Computed values

| formula | space group | system | theory | remark | result | experiment |
|---|---|---|---|---|---|---|
| NaBiO3 | R3c, No. 161 | - | hybrid DFT (HSE06) | - | calculated electronic band gap 1.40 eV | NaBiO3 (R-3): band gap = 2.53 eV |
| Rh2GaAs | Pmn21, No. 31 | - | r2SCAN+rVV10 | - | density 9.74 g cm⁻³; E_hull (compound itself excluded from the hull) 68 meV/atom; cohesive energy Ec 5.01 eV per atom; electronic density of states at the Fermi level N(EF) 0.33 per eV per atom | - |
| Li8Sr2Al2Sb2Se5 | R-3m, No. 166 | - | DFT (r2SCAN) | - | net spin moment 0.00 μ_B/atom | - |
| NaMg15Zn16HTe31 | Cm | - | HSEsol | - | mean atomic volume 30.4 Å3/atom | - |
| CsTa26Nb4S4 | P4/mmm, No. 123 | - | DFT (r2SCAN) | - | mean atomic volume 19.3 Å3/atom | - |
| YIr3 | P63/mmc, No. 194 | - | DFT (r2SCAN) | - | E_form -0.66 eV per atom | - |
| MgIn2Te4 | Pmn21, No. 31 | - | a search for surface states (r2SCAN+rVV10) | - | calculated combined extension of occupied and unoccupied surface states into the gap 0.11 eV; calculated intrusion of filled surface bands into the bulk gap 0.11 eV; calculated extent of unoccupied surface states into the band gap 0.00 eV | - |
| CaFe3O(PO4)3 | P21/m, No. 11 | - | r2SCAN+U | - | compression modulus 102 GPa | - |
| Ni29Al5P5 | Pmmm, No. 47 | - | DFT (r2SCAN) | - | shear elastic modulus 97 GPa; E 253 GPa | - |
| Ta9In3N4(0001) surface | P63/mcm, No. 193 | - | DFT (r2SCAN) | on (0001), next to In | energy barrier for dissociating gaseous H2 on the surface (r²SCAN) 1.04 eV; transition-state energy ETS for dissociative adsorption of H2 (r²SCAN) 1.04 eV; r2SCAN energy of H2 fragments coadsorbed on neighboring sites 0.43 eV | - |
| Ba5Nb5O14 | P2/m | - | DFT (r2SCAN) | - | compression modulus 159 GPa | - |
| PmAlO3 | Pnma, No. 62 | - | hybrid DFT (HSE06) | 4f levels left out | calculated minimum direct band gap 5.84 eV | - |
| YTe3 | Cmcm, No. 63 | - | r2SCAN+D4 | - | density 6.49 g cm⁻³; E_hull (compound itself excluded from the hull) -16 meV/atom; electronic density of states at the Fermi level N(EF) 0.20 per eV per atom | - |
| Al2V2O7 | C2/c, No. 15 | - | hybrid DFT (HSE06) | the magnetic order is undecided | net spin moment 0.18 μ_B/atom | - |
| LiInSe2(112) surface | P-4m2, No. 115 | - | r2SCAN+rVV10 | - | surface energy σ 0.56 J m-2 | - |
| Mg4In2N | I41/amd, No. 141 | - | revTPSS | - | density 4.46 g cm⁻³; electronic density of states at the Fermi level N(EF) 0.14 per eV per atom | - |
| La6WO12 | R-3, No. 148 | - | r2SCAN+rVV10 | - | net spin moment 0.00 μ_B/atom | - |
| GdHg15Be4AsSe19 | P1, No. 1 | - | r2SCAN+rVV10 | the magnetic order is undecided | net spin moment 0.17 μ_B/atom | - |
| Ti3P-type Ta3Si | - | - | DFT-PBEsol | - | shear elastic modulus 93 GPa; E 245 GPa | - |
| KSiTe2 | P-421c, No. 114 | - | r2SCAN+rVV10 | - | average surface energy of the equilibrium crystal shape 0.19 J m-2; flatness of the Wulff polyhedron 1; elongation of the equilibrium crystal habit 1.63; nanoparticle formation energy (size 5 nm) -0.510 eV per atom | - |
| VO2F·H2O | Pc, No. 7 | - | the RPA on parting layers (on PBEsol's orbitals, with r2SCAN+D4's spacing and relaxation) | - | RPA exfoliation energy 33.3 meV/Å² | - |
| BaSrAs | R-3m, No. 166 | - | rev-vdW-DF2 | - | net spin moment 0.00 μ_B/atom | - |
| AlAsO4(010) surface | P2/c, No. 13 | - | r2SCAN+rVV10 | - | VBM depth below vacuum 8.63 eV | - |
| Fe8Ga(10-1) surface | C2/m, No. 12 | - | DFT (r2SCAN) | - | surface energy σ 2.41 J m-2 | - |
| Sr2Al2O5 | Ima2, No. 46 | - | the study of doping limits (r2SCAN, against HSE06's band edges) | - | n-type Fermi-level limit below EC 0.84 eV | - |
| NaInZrTeSe6 | C2, No. 5 | - | r2SCAN+rVV10 | - | compression modulus 26 GPa | - |
| forsterite (Mg2SiO4) | Pnma | - | HSEsol | - | net spin moment 0.00 μ_B/atom | - |
| Ni6TlInN2 | Fm-3m, No. 225 | - | DFT (r2SCAN) | - | shear elastic modulus 66 GPa; E 179 GPa | - |
| ScZrFeAl3(11-23) surface | R3m, No. 160 | - | DFT (r2SCAN) | - | surface energy σ 1.70 J m-2 | - |
| Hf4Ti2C2N3 | C2/m, No. 12 | - | DFT-PBEsol | - | net spin moment 0.00 μ_B/atom | - |
| ordered Mg0.5Cd0.5Te | Pna21, No. 33 | carriers: holes | HSE06 with spin-orbit coupling where it matters, averaged at 300 K, over all directions | - | avg. mh* at the HSE06 level 0.85 m_0 | - |
| TlCrGeSeS3 | R-3 | (001) surface | DFT (r2SCAN) | - | VBM depth below vacuum 5.12 eV | - |